First-principles data

| Formula | Space group | Theory | Result |
|---|---|---|---|
| Ti3MnRu2Al3 | P-62m | r2SCAN | field gradient Vzz (Al) 1.13 ×10²¹ V/m²; field gradient's asymmetry (Al) 0.60; quadrupole coupling size (Al) 4.01 MHz; highest NQR line (Al) 1.13 MHz |
| triclinic NaYbP₂S₆ | P1̄ | r2SCAN+rVV10 | field gradient Vzz (Na) 0.96 ×10²¹ V/m²; field gradient's asymmetry (Na) 0.27; quadrupole coupling size (Na) 2.43 MHz; highest NQR line (Na) 1.23 MHz |
| rhombohedral lanthanum nickel oxide (LaNiO₃) | R3̄c | r2SCAN+U | field gradient Vzz (La) 5.42 ×10²¹ V/m²; field gradient's asymmetry (La) 0.01; quadrupole coupling size (La) 27.0 MHz; highest NQR line (La) 5.78 MHz; field gradient Vzz (Ni) -0.34 ×10²¹ V/m²; field gradient's asymmetry (Ni) 0.00 |
| hexagonal CaRh₆SiSb₃ | P6̄m2 | r2SCAN | field gradient Vzz (Ca) -0.76 ×10²¹ V/m²; field gradient's asymmetry (Ca) 0.00; quadrupole coupling size (Ca) 0.749 MHz; highest NQR line (Ca) 0.160 MHz; field gradient Vzz (Si) -0.45 ×10²¹ V/m²; field gradient's asymmetry (Si) 0.00 |
| triclinic NaTlP₂O₇ | P1̄ | r2SCAN | field gradient Vzz (Na) 1.38 ×10²¹ V/m²; field gradient's asymmetry (Na) 0.13; quadrupole coupling size (Na) 3.47 MHz; highest NQR line (Na) 1.74 MHz; field gradient Vzz (Tl) -11.3 ×10²¹ V/m²; field gradient's asymmetry (Tl) 0.55 |
| monoclinic intermetallic Pt₅Zn | C2/m | r2SCAN | field gradient Vzz (Zn) -3.17 ×10²¹ V/m²; field gradient's asymmetry (Zn) 0.59; quadrupole coupling size (Zn) 9.35 MHz; highest NQR line (Zn) 2.65 MHz |
| tetragonal intermetallic LaFe₉Al₂ | P4/mbm | r2SCAN | field gradient Vzz (La) 3.68 ×10²¹ V/m²; field gradient's asymmetry (La) 0.00; quadrupole coupling size (La) 18.3 MHz; highest NQR line (La) 3.93 MHz; field gradient Vzz (Al) 0.40 ×10²¹ V/m²; field gradient's asymmetry (Al) 0.33 |
| tetragonal radium gadolinium iron oxide (RaGdFe₂O₅) | P4/mmm | r2SCAN+U | field gradient Vzz (Ra) 21.4 ×10²¹ V/m²; field gradient's asymmetry (Ra) 0.03; field gradient Vzz (Gd) 1.34 ×10²¹ V/m²; field gradient's asymmetry (Gd) 0.36; quadrupole coupling size (Gd) 41.1 MHz; highest NQR line (Gd) 21.0 MHz |
| monoclinic tin vanadium chloride (SnV₂Cl₆) | C2/m | r2SCAN+U+rVV10 | field gradient Vzz (Sn) 5.27 ×10²¹ V/m²; field gradient's asymmetry (Sn) 0.82; field gradient Vzz (V) 0.73 ×10²¹ V/m²; field gradient's asymmetry (V) 0.84; quadrupole coupling size (V) 0.919 MHz; highest NQR line (V) 0.182 MHz |
| tetragonal Fr₄O₅At | I4 | r2SCAN+rVV10 | field gradient Vzz (Fr) 25.5 ×10²¹ V/m²; field gradient's asymmetry (Fr) 0.89; field gradient Vzz (At) -31.2 ×10²¹ V/m²; field gradient's asymmetry (At) 0.00 |
| ScPt2In | P4/mmm | r2SCAN | field gradient Vzz (Sc) 0.94 ×10²¹ V/m²; field gradient's asymmetry (Sc) 0.03; quadrupole coupling size (Sc) 4.99 MHz; highest NQR line (Sc) 1.07 MHz; field gradient Vzz (In) -6.02 ×10²¹ V/m²; field gradient's asymmetry (In) 0.01 |
| tetragonal intermetallic ScZr₃Pd₄ | I4/mmm | r2SCAN | field gradient Vzz (Sc) 0.46 ×10²¹ V/m²; field gradient's asymmetry (Sc) 0.00; quadrupole coupling size (Sc) 2.44 MHz; highest NQR line (Sc) 0.523 MHz; field gradient Vzz (Pd) -1.36 ×10²¹ V/m²; field gradient's asymmetry (Pd) 0.52 |
| TaNb2Ru5 | Pbam | r2SCAN | field gradient Vzz (Ta) 12.9 ×10²¹ V/m²; field gradient's asymmetry (Ta) 0.40; quadrupole coupling size (Ta) 986 MHz; highest NQR line (Ta) 208 MHz; field gradient Vzz (Nb) -1.64 ×10²¹ V/m²; field gradient's asymmetry (Nb) 0.68 |
| tetragonal intermetallic TaZn₂In | P4/mmm | r2SCAN | field gradient Vzz (Ta) -6.08 ×10²¹ V/m²; field gradient's asymmetry (Ta) 0.00; quadrupole coupling size (Ta) 466 MHz; highest NQR line (Ta) 99.8 MHz; field gradient Vzz (Zn) 6.49 ×10²¹ V/m²; field gradient's asymmetry (Zn) 0.20 |
| monoclinic rubidium potassium neptunium selenide (Rb₃KNp₂Se₆) | C2/m | r2SCAN+rVV10 | field gradient Vzz (K) 1.91 ×10²¹ V/m²; field gradient's asymmetry (K) 0.76; quadrupole coupling size (K) 2.78 MHz; highest NQR line (K) 1.52 MHz |
| hexagonal LiEu₄(CN₂)₃I₃ | P6₃/mmc | r2SCAN | field gradient Vzz (Li) 0.008 ×10²¹ V/m²; field gradient's asymmetry (Li) 0.00; quadrupole coupling size (Li) 0.0080 MHz; highest NQR line (Li) 0.004 MHz; field gradient Vzz (C) -3.99 ×10²¹ V/m²; field gradient's asymmetry (C) 0.02 |
| Ag2NiCr2S6 | C2/m | r2SCAN | field gradient Vzz (Ag) -19.9 ×10²¹ V/m²; field gradient's asymmetry (Ag) 0.08; field gradient Vzz (Ni) 1.64 ×10²¹ V/m²; field gradient's asymmetry (Ni) 0.13; quadrupole coupling size (Ni) 6.41 MHz; highest NQR line (Ni) 3.21 MHz |
| TlScSe2 | R-3m | r2SCAN+rVV10 | field gradient Vzz (Tl) -8.15 ×10²¹ V/m²; field gradient's asymmetry (Tl) 0.00; field gradient Vzz (Sc) -0.008 ×10²¹ V/m²; field gradient's asymmetry (Sc) 0.00; quadrupole coupling size (Sc) 0.043 MHz; highest NQR line (Sc) 0.009 MHz |
| tetragonal intermetallic Rh₅PdGa₄ | P4/mmm | r2SCAN | field gradient Vzz (Pd) -0.65 ×10²¹ V/m²; field gradient's asymmetry (Pd) 0.00; quadrupole coupling size (Pd) 10.4 MHz; highest NQR line (Pd) 3.11 MHz |
| YSc2Cu4Ge4 | Immm | r2SCAN | field gradient Vzz (Cu) -1.14 ×10²¹ V/m²; field gradient's asymmetry (Cu) 0.82; quadrupole coupling size (Cu) 6.08 MHz; highest NQR line (Cu) 3.37 MHz |
| monoclinic francium iron chloride (Fr₂Fe₂Cl₇) | Cm | r2SCAN+U+rVV10 | field gradient Vzz (Fr) -11.0 ×10²¹ V/m²; field gradient's asymmetry (Fr) 0.53 |
| tetragonal potassium silver nickel bromide (K₂AgNiBr₆) | I4/m | r2SCAN+U+rVV10 | field gradient Vzz (Ni) -2.94 ×10²¹ V/m²; field gradient's asymmetry (Ni) 0.00; quadrupole coupling size (Ni) 11.5 MHz; highest NQR line (Ni) 5.75 MHz |
| tetragonal cobalt manganese iron sulfide (CoMnFeS₄) | P4₁22 | r2SCAN | field gradient Vzz (Co) -1.47 ×10²¹ V/m²; field gradient's asymmetry (Co) 0.62; quadrupole coupling size (Co) 14.9 MHz; highest NQR line (Co) 3.06 MHz; field gradient Vzz (Mn) 0.55 ×10²¹ V/m²; field gradient's asymmetry (Mn) 0.70 |
| triclinic C₁₂H₈N₂NaO₈P | P1̄ | r2SCAN+rVV10 | field gradient Vzz (Na) 1.34 ×10²¹ V/m²; field gradient's asymmetry (Na) 0.99; quadrupole coupling size (Na) 3.37 MHz; highest NQR line (Na) 1.94 MHz; field gradient Vzz (P) -8.78 ×10²¹ V/m²; field gradient's asymmetry (P) 0.26 |
| monoclinic Y₄AlSiO₈N | P2₁/c | r2SCAN | field gradient Vzz (Al) 2.05 ×10²¹ V/m²; field gradient's asymmetry (Al) 0.57; quadrupole coupling size (Al) 7.25 MHz; highest NQR line (Al) 2.06 MHz; field gradient Vzz (Si) 2.51 ×10²¹ V/m²; field gradient's asymmetry (Si) 0.98 |
| hexagonal hafnium ruthenium antimonide (Hf₆RuSb₂) | P6̄2m | r2SCAN | field gradient Vzz (Ru) 18.1 ×10²¹ V/m²; field gradient's asymmetry (Ru) 0.00; quadrupole coupling size (Ru) 202 MHz; highest NQR line (Ru) 60.5 MHz; field gradient Vzz (Sb) -2.72 ×10²¹ V/m²; field gradient's asymmetry (Sb) 0.00 |
| monoclinic intermetallic RuCu₂Zn₈ | C2/m | r2SCAN | field gradient Vzz (Ru) 6.13 ×10²¹ V/m²; field gradient's asymmetry (Ru) 0.55; quadrupole coupling size (Ru) 68.2 MHz; highest NQR line (Ru) 19.4 MHz; field gradient Vzz (Cu) -1.47 ×10²¹ V/m²; field gradient's asymmetry (Cu) 0.78 |
| hexagonal hafnium nitride (Hf₃N) | P6₃22 | r2SCAN | field gradient Vzz (Hf) -19.4 ×10²¹ V/m²; field gradient's asymmetry (Hf) 0.01; quadrupole coupling size (Hf) 1577 MHz; highest NQR line (Hf) 338 MHz; field gradient Vzz (N) -0.18 ×10²¹ V/m²; field gradient's asymmetry (N) 0.00 |
| La2PdPt | Amm2 | r2SCAN | field gradient Vzz (Pd) 5.51 ×10²¹ V/m²; field gradient's asymmetry (Pd) 0.64; quadrupole coupling size (Pd) 88.0 MHz; highest NQR line (Pd) 24.7 MHz |
| tetragonal CrRhGeO₆ | P4₂nm | r2SCAN+U | field gradient Vzz (Ge) 3.00 ×10²¹ V/m²; field gradient's asymmetry (Ge) 0.13; quadrupole coupling size (Ge) 14.2 MHz; highest NQR line (Ge) 2.36 MHz |
| monoclinic intermetallic Zr₂AlSn | P2₁/m | r2SCAN | field gradient Vzz (Al) -1.19 ×10²¹ V/m²; field gradient's asymmetry (Al) 0.05; quadrupole coupling size (Al) 4.22 MHz; highest NQR line (Al) 1.26 MHz; field gradient Vzz (Sn) -2.59 ×10²¹ V/m²; field gradient's asymmetry (Sn) 0.53 |
| SrCu3Ge | P4/nmm | r2SCAN | field gradient Vzz (Sr) 0.46 ×10²¹ V/m²; field gradient's asymmetry (Sr) 0.00; quadrupole coupling size (Sr) 3.36 MHz; highest NQR line (Sr) 0.560 MHz; field gradient Vzz (Ge) 3.87 ×10²¹ V/m²; field gradient's asymmetry (Ge) 0.00 |